Within AM05, CePt intermetallic (Pm-3m, no. 221) (remark: doubtful: the run may have ended in a false, metastable or unconverged electronic or spin state) is found to have a net magnetic moment of 0.00 μB/atom.

BiRuF6 (bismuth ruthenium fluoride) (R-3, no. 148) was studied in MS-PBEl, where its net magnetic moment equals 0.12 μB/atom.